tetragonal BeTe₂Zn [P-4m2] | r2SCAN meta-GGA | enthalpy of mixing ΔH_mix from the F-43m end members ZnTe and BeTe 19.23 meV atom⁻¹
Be3ZnTe4 [P-43m] | HSE06 hybrid DFT (remark: doubtful: it includes the strain energy of another functional's geometry) | enthalpy of mixing ΔH_mix from the F-43m end members ZnTe and BeTe 22.19 meV atom⁻¹